Calculated properties

Q: What does DFT-PBEsol give for a neutral C-on-N antisite (site 5 of 5) in Zr8C3N5 (space group P1) (32-atom cell)?
A: The average outward displacement of the defect's nearest neighbors is -0.004 Å and the largest host-atom relaxation distance is 0.016 Å.

Q: What does DFT-PBEsol give for a Sr_Ba center in hexagonal Ba3N (space group P6_3/mcm) (substitution level 1/18)?
A: The substitutional energy is -0.03 eV.

Task: estimate the DFT-r2SCAN result for a neutral Ga_Mg center in rhombohedral Mg2GaAl3O8 (space group R-3m) (28-atom supercell, referenced to the pure elements).
Answer: ΔEf 4.70 eV

Q: What does DFT (LDA) give for a neutral V_F center in tetragonal CaCrF4 (space group I4/mcm) (24-atom supercell, referenced to the pure elements) (remark: doubtful: it includes the strain energy of another functional's geometry)?
A: The ΔEf is 6.15 eV.

Task: estimate the DFT-PBEsol result for a (1 0 0)-oriented tetragonal CsMnP surface (space group P4/nmm) (7.6 Å thick film).
Answer: D(E) averaged from about 0.2 eV below to about 0.2 eV above EF 0.708 states/eV per atom, spin polarization near the Fermi level -38.40 % and max. atomic spin moment ms 2.605 μB

Task: estimate the DFT-PBEsol result for a neutral Al vacancy in AlSb (space group F-43m) (32-atom cell, Sb-rich).
Answer: ΔEf 2.48 eV

Q: What does DFT-PBEsol give for a Fe_Pt center (next to 4 Co, 4 Ni and 4 Pt) in tetragonal MnCoPt3Ni3 (space group P4mm) (with 16.7% iron)?
A: The D(E) averaged from about 0.4 eV below to about 0.4 eV above EF is 1.116 states/eV per atom, the spin polarization near the Fermi level is -35.13 %, the total spin magnetic moment of the cell is 18.46 μB and the max. atomic spin moment ms is 3.380 μB.

Q: What does optB88-vdW give for a (0 1 0)-oriented monoclinic Ge2STe surface (space group Cm) (4.0 Å thick film)?
A: The E_vac − E_VBM is 5.20 eV.